First-principles data

Crystal & System & Theory & Remark & CBM depth below vacuum [eV] \\
\hline
Sc2In2SeS3Te2 & free-standing 2D crystal & DFT (r2SCAN) & doubtful & 5.19 \\
PtSe2 (platinum diselenide) & free-standing 2D crystal, biaxially strained in plane by +2% & DFT (PBE) & - & 4.45 \\
Ge4SSeTe2 & free-standing 2D crystal, biaxially strained in plane by +0.8% & rev-vdW-DF2 & - & 3.90 \\
WMoS2Se2 & sheet & DFT (r2SCAN) & - & 4.09 \\